Calculated properties

According to HSE06 hybrid DFT, the (112̄0) surface plane of GaAl₃P₂As₂ in P3m1 (7.9 Å film) has a CBM depth below vacuum of 3.6 eV.
According to DFT (PBEsol), W3Ru in Pm-3n has a N(E) within ~0.4 eV of EF of 0.943 states/eV per atom.